Computed values

r²SCAN+rVV10 gives a Cl atom (in Cl4Si2; bonded to Si; one of 4 alike) of reacted Si2Cl6 (split into Cl4Si2 (on O) and 2 × Cl (on Mo)) on O(2×1)/Mo(110) with threefold-hollow adsorption at θ_O = 0.5 (at a coverage of 0.89/nm²) (remark: other products may be lower) a bonded Cl–Si distance of 2.04 Å and a height z (z = 0 at the top heavy atom of the adsorbate-free surface) of 2.3 Å.
ωB97M-V/C-PCM//B3LYP-D4 predicts that Ge–H bond oxidation in GeH(GeH3)2-H (Ge cluster model) by aqueous HO2⁻ (oxidation by a one-step mechanism, 1 mol dm⁻³ etchant, 2 explicit water molecules added) (remark: this method missed its lab check) has a ΔG(separated reactants → reactant complex) at 25 °C of 37.8 kJ/mol and a free energy of the product complex with respect to the isolated reactants at 25 °C of -332.8 kJ/mol.
ωB97M-V/C-PCM//B3LYP-D4 predicts that the aqueous cleavage of the In-O bond of In(OH)2(H2O)-OGa(OH)2(H2O) (a cluster model of an oxide of In, Ga, Zn or Sn, such as IGZO or ITO) by HCl (1 M pre-complexed etchant, +3 explicit H2O, new metal-ligand bond forms first) (remark: this method missed its lab check; the metal has fewer neighbors than in many solids, so may react far more easily than its film; the metal may hold too few waters; ωB97M-V's barriers on metals are below measured ones; forms with a further bridge, which can be much lower, were left out) has an activation free energy at 25 °C (largest rise from the reactants or any earlier minimum) of 46.4 kJ/mol and a base-10 logarithm of the per-bond Eyring rate in s⁻¹ at 25 °C and a pre-associated etchant concentration of 1 mol L⁻¹ of 4.7.
harmonic transition-state theory on RPBE//rev-vdW-DF2 predicts that the reaction CCHCC* → CHC* + C2* on Al/Co-terminated CoAl(110) has a log10(k_f/s⁻¹) at 200 °C of -1.2, a log10(k_f/s⁻¹) at 300 °C of 1.2 and a log10(k_f/s⁻¹) at 400 °C of 2.8.
B3LYP-D4/C-PCM with no outer waters gives [Bi(NH3)(OH)(H2O)5]²⁺ in aqueous solution (distorted pentagonal bipyramidal, singlet) a bismuth–ammonia bond length of 2.429 Å, a d(Bi–OH) of 2.127 Å, a shortest Bi–O_w bond distance of 2.489 Å and a length of the longest bismuth–water bond of 2.922 Å.
optB88-vdW//rev-vdW-DF2 gives the fragmentation of adsorbed SiHN(CH3)2 into N(CH3)2 and SiH adspecies on Si-terminated TiSi2(111), Strukturbericht C54 (remark: the same calculation in rev-vdW-DF2 missed its lab check) a transition-state energy relative to the adsorbed reactant of 0.67 eV.
BEEF-vdW on rescaled rev-vdW-DF2 geometries predicts that F-substituted CoSi2(111) (Si-terminated, one Si → F, site depth 1.5 Å) (remark: the same calculation in rev-vdW-DF2 missed its lab check on pure metals; the thin clean slab is slightly more stable with its upper planes slid; metastable, as the impurity lies over 1 eV lower away from the site) has a ΔE for host + HF(g) → host with F replacing one Si + ½ H2(g) + Si(s) of 2.99 eV and an energy of segregation from the corresponding site 6.1 Å deep to this site (negative if favorable) of 0.22 eV.
rev-vdW-DF2 predicts that the band of the Zn-O stretch of O bonded to two Hf and Zn (mixed with the motion of the slab's own bonds; 2 modes per cell) at the reacting site after the step O-H* + ZnEt2 → O-ZnEt* + C2H6 on HfO2(-111) (monoclinic, hydroxylated, terminal OH 2.3/nm², bridging OH 2.3/nm²) (cell covering 1.3 square nanometres) (remark: the product may have lower forms) has a d_avg of the bonds involved in the stretching mode of 1.894 Å.
r²SCAN predicts that silicon-site carbon in alpha-quartz silicon dioxide (M_tot = 1 μ_B at q = -1, M_tot = 0 μ_B at q = -2) (remark: it has rearranged away from the named sites; one charge is never the lowest (negative U); the same atoms are lower as another defect; a lower electronic state was found; such barriers missed their lab check, and real ones can be far lower) has a ΔE_b for electron capture, q = -1 (classical, from potential energy curves along the configuration coordinate) of 0.44 eV and a Marcus barrier for conduction-band electron capture by the -1 charge state of 0.38 eV.
DD-PBE0 on HSE06 geometries gives gallium-site boron in wurtzite gallium(III) nitride [P63mc] (charge +1, spin 1/2, about C3v symmetry, nucleus: Ga with 4 N at 1.95 Å, 4.35 Å from the atom with the most spin, mean of 6 alike) (remark: the isotropic part lacks core polarization) an isotropic hf interaction constant a of ⁶⁹Ga of -6.05 MHz and a ⁶⁹Ga anisotropic hyperfine parameter b (A∥ = a + 2b) of 0.86 MHz.
HSE06 on r²SCAN geometries gives an O atom (bonded to 1 In, 2 Ga and 1 Zn; 2.77 Å from the defect) at an O vacancy holding two H (charge 0; as two H on metals; the missing O was bonded to 3 Ga; nearest metals Ga at 1.6 Å, Ga at 2.1 Å, Ga at 2.8 Å, Ga at 2.9 Å and Zn at 3.3 Å) in amorphous InGaZnO4 generated with a cooling rate of 3 K/ps (remark: such values missed their lab check; a learned potential made the glass; includes a lasting rearrangement of the glass; the sign means little, as η is near 1) an oxygen-17 quadrupolar coupling C_Q of -2.82 MHz.
PBEsol predicts that HfO2 in the polar orthorhombic Pca2_1 structure with Ca replacing 3.12% of the cations and O vacancies on 1.56% (compensating) and 1.56% (uncompensated) of the O sites (cell relaxed to zero stress, single Hf31CaO62 SQS, all units switched together through Pbcm, oxygen penetrating the cation planes) (remark: the same calculation in r2SCAN+rVV10 missed its lab check; real films switch at far lower fields) has an intrinsic coercive field for forward switching, from the steepest slope of the energy path of 18.6 MV/cm and an intrinsic coercive field from the maximum slope of the switching path, backward of 19.1 MV/cm.